Crystal & Method & Remark & Log10 of the rate constant in cm³ molecule⁻¹ s⁻¹ (100 °C, high-pressure limit) & Log10 of the rate constant in cm³ molecule⁻¹ s⁻¹ (200 °C, high-pressure limit) & Log10 of the rate constant in cm³ molecule⁻¹ s⁻¹ (300 °C, high-pressure limit) & Log10 of the rate constant in cm³ molecule⁻¹ s⁻¹ (400 °C, high-pressure limit) \\
\hline
gas-phase abstraction Nb((CH3)3CN)(N(CH3)2)3 + OH → Nb(CH3C(CH2)(CH3)N)(N(CH3)2)3 + H2O & transition-state theory with Eckart tunneling on PBE0-D3(BJ)//ωB97X-D3(BJ) & not checked against measurements; overstated, as the saddle lies below the reactants; the pair may be trapped as a complex & -10.3 & -10.8 & -11.2 & -11.4 \\
exchange reaction PtCl₂(CO)₂(g) + SiF₄(g) → PtClF(CO)₂(g) + SiClF₃(g) & transition-state theory with Eckart tunneling on CCSD(T)//ωB97X-D3(BJ) & not checked against measurements; its basis overbinds saddles with such heavy atoms, so the barrier is probably too low & -35.6 & -31.2 & -28.3 & -26.3 \\
ligand-exchange pathway from AlH$_{2}$Cl + SiH$_{4}$ to AlH$_{3}$ + SiH$_{3}$Cl in the gas phase & transition-state theory with Eckart tunneling on ωB97M-V//ωB97X-D3(BJ) & not checked against measurements & -24.1 & -21.6 & -20.0 & -18.8 \\
gas-phase formation of SiBr$_{3}$OOH and HBr from SiBr$_{4}$ and H$_{2}$O$_{2}$ by protonolysis & transition-state theory with Eckart tunneling on ωB97M-V//ωB97X-D3(BJ) & this method missed its lab check on rates & -26.8 & -24.1 & -22.3 & -20.9 \\